Computed values

Formula & Space group & Case & Method & Remark & Result \\
\hline
beta-gallium(III) oxide & C2/m & strontium on the gallium site, charge +1, spin 1, on the Ga site with 6 O at a mean 2.00 Å, about Cs symmetry, nucleus: Ga with 4 O at 1.82 to 1.87 Å, 2.9 Å from the atom with the most spin, mean of 2 alike & hybrid DFT (HSE06) & a lower, rearranged state exists & ⁶⁹Ga nuclear quadrupole coupling eQV_zz/h 12.7 MHz; quadrupolar asymmetry parameter η$_Q$ 0.59; atomic spin population (Voronoi partitioning) -0.006 electrons; s-projected spin magnetization within the atom's PAW sphere -0.002 electrons; p-orbital spin population in the atom's PAW sphere -0.004 electrons \\
gallium nitride & - & boron on the gallium site paired with manganese on the gallium site, charge -1, spin 5/2, about C1 symmetry, nucleus: Ga with 4 N at 1.91 to 1.96 Å, 3.25 Å from the atom with the most spin & DD-PBE0 on HSE06 geometries & - & ⁶⁹Ga nuclear quadrupole coupling eQV_zz/h -12.3 MHz; atomic spin population (Voronoi partitioning) 0.009 electrons \\
θ-aluminum oxide & C2/m & gallium on the aluminum site paired with hafnium on the aluminum site, charge 0, spin 1/2, on the Al site with 4 O at a mean 1.77 Å and the Al site with 6 O at a mean 1.93 Å, about C1 symmetry, nucleus: Ga with 4 O at 1.86 to 1.87 Å, part of the defect, 2.93 Å from the atom with the most spin & hybrid DFT (HSE06) & this charge is never the stable one & ⁶⁹Ga nuclear quadrupole coupling eQV_zz/h 15.5 MHz; quadrupolar asymmetry parameter η$_Q$ 0.59; atomic spin population (Voronoi partitioning) 0.166 electrons; s-projected spin magnetization within the atom's PAW sphere 0.029 electrons; p-orbital spin population in the atom's PAW sphere 0.031 electrons; N$_d$↑ − N$_d$↓ in the atom's PAW sphere 0.021 electrons \\
aluminum nitride & - & gallium on the aluminum site paired with a missing nitrogen atom, charge -2, spin 1/2, about Cs symmetry, nucleus: Ga with 3 N at 2.03 to 2.06 Å, part of the defect, 2.75 Å from the atom with the most spin & DD-PBE0 on HSE06 geometries & - & ⁶⁹Ga nuclear quadrupole coupling eQV_zz/h -33.6 MHz; atomic spin population (Voronoi partitioning) 0.053 electrons \\